Calculated properties

Rb2AcLaS4 (space group P2/m), I substituting for S (next to 2 Ac, 1 La and 3 Rb), 1 in 16
functional: r2SCAN-L
remark: doubtful: it includes the strain energy of another functional's geometry
substitution energy: 1.91 eV

K2BaTa3O9 (space group P-3m1), W substituting for Ta (site 2 of 2), 1 in 6
functional: PBEsol
substitution energy: 2.59 eV

Ba3GaO5 (space group I4/mcm)
functional: OFR2
density of states within about 0.4 eV of the Fermi level: 1.057 states/eV per atom

AuTa5 (space group Cmmm, orthorhombic)
functional: r2SCAN+SOC
density of states within about 0.2 eV of the Fermi level: 0.901 states/eV per atom